Formula & System & Method & Remark & Work function of the uncoated surface [eV] \\
\hline
bare Ta(110) & ordered monolayer of the carboxylic acid C3H6O2 (R-COOH → RCOO* + ½ H2, R = ethyl), 5.21 molecules per nm², 2 per cell & optB88-vdW on rev-vdW-DF2 geometries & not checked against measurements; noisy by about 0.05 eV & 4.99 \\
(110) face of bare copper & ordered monolayer of the phosphonic acid C18H39O3P (R-PO(OH)2 → RPO3H* + ½ H2, R = octadecyl), areal density 4.46 nm⁻², 2-molecule supercell & optB88-vdW on rev-vdW-DF2 geometries & not checked against measurements; noisy by about 0.05 eV & 4.75 \\
(111) face of bare platinum & ordered monolayer of the alcohol C12H26O (R-OH → RO* + ½ H2, R = dodecyl), areal density 4.28 nm⁻², 2-molecule supercell & optB88-vdW on rev-vdW-DF2 geometries & not checked against measurements; noisy by about 0.05 eV & 6.00 \\
pristine RuO$_{2}$(110) & ordered monolayer of the thiol C6H6S (R-SH → RS* + H*, R = phenyl, H* on a surface anion), areal density 5.1 nm⁻², 2-molecule supercell & rev-vdW-DF2 & not checked against measurements; r2SCAN+rVV10's magnetism here may be an artefact & 5.68 \\
(111) face of bare aluminum & ordered monolayer of the phosphonic acid C6H6F9O3P (R-PO(OH)2 → RPO3H* + ½ H2, R = 1H,1H,2H,2H-perfluorohexyl), areal density 2.9 nm⁻², 1-molecule supercell & optB88-vdW on rev-vdW-DF2 geometries & not checked against measurements; noisy by about 0.05 eV & 4.20 \\
(0001) face of bare titanium & ordered monolayer of the phosphonic acid C18H39O3P (R-PO(OH)2 → RPO3H* + ½ H2, R = octadecyl), areal density 3.85 nm⁻², 2-molecule supercell & BEEF-vdW on rev-vdW-DF2 geometries & not checked against measurements; r2SCAN+rVV10's magnetism here may be an artefact & 4.53 \\
(111) face of bare iridium & ordered monolayer of the thiol C6HF5S (R-SH → RS* + ½ H2, R = pentafluorophenyl), areal density 3.93 nm⁻², 2-molecule supercell & optB88-vdW on rev-vdW-DF2 geometries & not checked against measurements; noisy by about 0.05 eV & 5.78 \\
bare θ-TaN(0001), ending in Ta & ordered monolayer of the phosphonic acid C12H27O3P (R-PO(OH)2 → RPO3H* + ½ H2, R = dodecyl), 4.48 molecules per nm², 1 per cell & BEEF-vdW on rev-vdW-DF2 geometries & not checked against measurements & 5.26 \\
pristine RuAl(110) & ordered monolayer of the carboxylic acid C13H26O2 (R-COOH → RCOO* + ½ H2, R = dodecyl), areal density 3.99 nm⁻², 1-molecule supercell & optB88-vdW on rev-vdW-DF2 geometries & not checked against measurements; r2SCAN+rVV10's magnetism here may be an artefact; noisy by about 0.05 eV & 4.91 \\
(111) face of bare rhodium & ordered monolayer of the phosphonic acid C6H2F5O3P (R-PO(OH)2 → RPO3H* + ½ H2, R = pentafluorophenyl), areal density 4.02 nm⁻², 2-molecule supercell & optB88-vdW on rev-vdW-DF2 geometries & not checked against measurements; noisy by about 0.05 eV & 5.46 \\
(110) face of bare molybdenum & ordered monolayer of the alcohol C8H18O (R-OH → RO* + ½ H2, R = octyl), areal density 3.58 nm⁻², 1-molecule supercell & optB88-vdW on rev-vdW-DF2 geometries & not checked against measurements; noisy by about 0.05 eV & 4.85 \\
(110) face of bare niobium & ordered monolayer of the carboxylic acid C13H26O2 (R-COOH → RCOO* + ½ H2, R = dodecyl), areal density 5.21 nm⁻², 2-molecule supercell & optB88-vdW on rev-vdW-DF2 geometries & not checked against measurements; noisy by about 0.05 eV & 4.70 \\
bare CoSi2(111), ending in a Si-Co-Si trilayer & ordered monolayer of the phosphonic acid C8H19O3P (R-PO(OH)2 → RPO3H* + ½ H2, R = octyl), 3.28 molecules per nm², 2 per cell & optB88-vdW on rev-vdW-DF2 geometries & not checked against measurements; noisy by about 0.05 eV & 5.32 \\
bare Co(0001) & ordered monolayer of the carboxylic acid C7HF5O2 (R-COOH → RCOO* + ½ H2, R = pentafluorophenyl), 3.81 molecules per nm², 2 per cell & optB88-vdW on rev-vdW-DF2 geometries & not checked against measurements; noisy by about 0.05 eV & 5.24 \\
(111) face of bare gold & ordered monolayer of the amine C8H19N (R-NH2 → RNH2*, R = octyl), areal density 5.49 nm⁻², 2-molecule supercell & BEEF-vdW on rev-vdW-DF2 geometries & not checked against measurements; without the herringbone reconstruction & 5.37 \\
(111) face of bare silver & ordered monolayer of the phosphonic acid C11H23O3P (R-PO(OH)2 → RPO3H* + ½ H2, R = undec-10-enyl), areal density 3.97 nm⁻², 2-molecule supercell & optB88-vdW on rev-vdW-DF2 geometries & not checked against measurements; noisy by about 0.05 eV & 4.81 \\
pristine tetragonal W$_{2}$N (001), isostructural with β-Mo$_{2}$N & ordered monolayer of the thiol C18H38S (R-SH → RS* + ½ H2, R = octadecyl), areal density 3.64 nm⁻², 2-molecule supercell & r2SCAN+rVV10 on rev-vdW-DF2 geometries & not checked against measurements & 3.92 \\
pristine TiN(100) & ordered monolayer of the alcohol C10H5F17O (R-OH → RO* + ½ H2, R = 1H,1H,2H,2H-perfluorodecyl), areal density 2.8 nm⁻², 1-molecule supercell & optB88-vdW on rev-vdW-DF2 geometries & not checked against measurements; noisy by about 0.05 eV & 3.19 \\